Computed values

Formula & Space group & Theory & Result \\
\hline
RaCa2MgSi2O8 & P-3, No. 147 & DFT (r2SCAN) & energy above hull 0.0 meV/atom; cohesive energy 6.05 eV/atom; density 4.83 g/cm³; formation energy with spin-orbit coupling -3.235 eV/atom \\
SrGa12O19 & P63mc & r2SCAN shifted to the HSE06 gap & refractive index at 589 nm (across c) 1.92; refractive index at 589 nm (along c) 1.91 \\